Within PBEsol ΔSCF on r2SCAN+rVV10 geometries, a C atom (bonded to H, 2 C and Ru; the higher in binding energy of 2 such; one of 4 alike) of gaseous bis(ethylcyclopentadienyl)ruthenium (Ru(EtCp)2) (isolated molecule) (remark: its lab check passed, but lacked some of these elements) is found to have a core-level C 1s binding energy (from the vacuum level, calibrated to one measured line) of 289.99 eV and a core-level C 1s binding-energy shift (relative to C bonded to 4 H in gaseous CH4) of -0.85 eV.
Within PBEsol on r2SCAN geometries, Mg on Mo's site at the top of the slip by 1/2[11-1] on (112) in Mo (Im-3m) (remark: not checked against measurements) is found to have a segregation energy (on the site nearest the fault plane, negative if bound) of -0.371 eV.
gaseous HfF(NH2) (name: amidofluorohafnium) was studied in r2SCAN-D4//ωB97X-D3(BJ) (remark: not checked against measurements; the spin-orbit correction may lower a closed shell slightly too much), where its vertical ionization energy equals 7.06 eV, its adiabatic ionization energy equals 6.68 eV, its vertical electron affinity equals 0.46 eV and its adiabatic electron affinity equals 0.48 eV.
a single Rh adatom on freestanding 1H-MoS2 monolayer with a vertical O_S + O_S substitutional pair was studied in r2SCAN+rVV10 (remark: this method missed its lab check), where its energy relative to the free atom (at the transition state for passing through) equals 0.64 eV, its energy relative to bulk Rh (at the transition state for passing through) equals 6.43 eV and its energy relative to an adatom on the pristine sheet (at the transition state for passing through) equals 3.62 eV.
Within HSE06, Ag2BiO3 (Pnna) (r2SCAN structure, axes a < b < c) (remark: its Fermi surface is small, so slight doping could change this greatly) is found to have a ballistic conductance per area (across the (111) plane) of 0.0343 ×10¹⁵ S/m².
Within RPBE, N in the symmetric tilt Σ3(111)/[1-10] GB of fcc Rh (A = 0.75 nm² per solute) (remark: the same calculation in r2SCAN missed its lab check) is found to have a segregation energy from an interstitial site in bulk Rh (negative if bound) (most stable site) of 0.00 eV.
Cleavage along a (111) plane doped with Os at Cu sites in copper (Fm-3m, cubic) (Os coverage 4.52 atoms nm⁻² or 1 per 4 primitive 1×1 cells, no net cell charge, cleavage through a 2.06 Å interlayer gap) was studied in r2SCAN+rVV10 on r2SCAN geometries (remark: not checked against measurements), where its relaxed work of separation (both faces together) equals 4.12 J/m².
Within LDA on r2SCAN+rVV10 geometries, a shorted capacitor of polar (Pca21) Hf0.5Zr0.5O2 (001) between W(110) electrodes (8 cation planes thick, ordered alloy, bcc W strained to fit the film, abrupt single-domain model, polarization counted from cubic fluorite, with 1/2 O removed and 1/2 N added for each outermost cation at its top interface, polarized toward the top interface) (remark: not checked against measurements; includes any change in the interface's reconstruction) is found to have an energy change from the stoichiometric interface (relative to O2 and N2 at 0 K, uncorrected) of 2.01 eV per O replaced.
SiF4 on hydroxylated wurtzite ZnO (10-10) with 3.0 on-top OH, 3.0 bridging OH and 3.0 co-adsorbed H2O molecules per nm² (intact molecule, surface coverage 0.75 nm^-2) was studied in RPBE-D3//r2SCAN+rVV10 (remark: not checked against measurements), where its adsorption energy (negative if bound) equals -0.49 eV.
The (10-10) surface of Pd2Si (P-62m) (outer planes as cut: Pd/Pd/Si/Pd at depths of 0.0/1.2/1.5/1.9 Å) was studied in r2SCAN+rVV10//rev-vdW-DF2 (remark: not checked against measurements), where its work function equals 4.5 eV. Experiment gives Pd2Si (P-62m) a work function of 5.1 eV (approximate mid-value of reported values).
The reaction P-O + H2O → P-OH + H-O of one molecule with one P-O bond in phosphosilicate glass (P/Si molar ratio 0.125, simulated as Si32P4O74) (product of attack on P bonded to 4 O at one representative 1.54 Å bond, leaving O bonded to 1 P and 1 Si, 157° bond angle at that O) was studied in r2SCAN+rVV10 (remark: the glass is a bond-switching model), where its Bader charge of the attacked P equals 3.77 e, its Bader charge of the leaving O equals -1.50 e, its Bader charge of the molecule's O equals -1.43 e and its Bader charge of the transferred H equals 0.68 e.
An arsenic–fluorine defect pair (As(Si)–F(i)) in diamond cubic elemental silicon (Fd-3m, cubic) (charge +1, spin 1/2, about Cs symmetry, nucleus: Si with 4 Si at 2.32 to 2.35 Å, 2.32 Å from the atom with the most spin, mean of 2 alike) was studied in PBEsol on HSE06 geometries (remark: this charge is never the stable one; probably depends on the cell's size; the isotropic part lacks core polarization), where its isotropic ²⁹Si hyperfine coupling a equals -26.1 MHz and its axial ²⁹Si hyperfine coupling b (A∥ = a + 2b) equals -1.98 MHz.